First-principles data

crystal	symmetry	system	functional	remark	result
WRuN	P4/nmm	(100) surface, 4.2 Å film	DFT-PBE	-	near-Fermi-level density of states (DOS, window half-width ≈ 0.2 eV) 0.704 states/eV per atom
r-BN	R3m	nanosheet, N = 4 layers	r2SCAN+rVV10	doubtful	ionization potential 6.10 eV
CdHgZnTe3	P3m1	-	DFT-PBEsol	-	bulk elastic modulus 44 GPa
In2TeS2	Cc	-	r2SCAN+SOC	-	average volume per atom 30.3 A^3/atom
B2NP	R3m	Ga substituting for B (next to 1 N), 1 in 26	DFT-PBEsol	-	computed highest occupied to lowest unoccupied eigenvalue gap 0.000 eV
WMo3S4Se4	Pm	Mo_Se× (site 2 of 4), 24 atoms per supercell	rev-vdW-DF2	-	average outward movement of the atoms coordinating the defect site -0.099 angstrom; largest displacement of a host atom 0.128 angstrom
KEuAu2Al2 (010) surface	Cm	slab thickness = 7.3 Å	DFT-PBE	doubtful	near-Fermi-level density of states (DOS, window half-width ≈ 0.2 eV) 0.775 states/eV per atom; degree of spin polarisation around E_F 31.32 %
TiMoN (110) surface	Imma	slab thickness = 4.5 Å	DFT-PBEsol	-	surface energy γ 2.94 J/m²